Computed values

1. silica (SiO2) (space group P6322), Pt incorporated on the Si sublattice, 1 out of 12: r2SCAN+D3(BJ)-ATM energy of substitution 11.77 eV
2. Ag12AuSn3 (space group Amm2), neutral Ag monovacancy (site 2 of 7), 32 atoms/cell: hybrid DFT (HSE06) DOS near EF (about ±0.4 eV) 0.262 states/eV per atom
3. LaCu5 (space group F-43m), neutral Cu vacancy (16-fold site), 24-atom cell, La-rich: SevenNet-l3i5 (machine-learned potential) E_form 0.25 eV
4. CuPt2Zn (space group P4/mmm), Pd incorporated on the Cu sublattice, 1 out of 8: BLYP DOS near EF (about ±0.4 eV) 0.556 states/eV per atom